First-principles data

Q: What does LAK on r²SCAN geometries give for a Zn atom (bonded to 4 O; 3.46 Å from the defect) at an O vacancy holding one H (charge +1; as H on metal; the missing O was bonded to 1 Ga and 2 Zn; nearest metals Zn at 1.8 Å, Zn at 2.6 Å, Ga at 3.5 Å, Zn at 3.6 Å and Zn at 3.6 Å) in amorphous InGaZnO4 (remark: such values missed their lab check; a learned potential made the glass; includes a lasting rearrangement of the glass)?
A: The quadrupole coupling C_Q of ⁶⁷Zn is -24.9 MHz.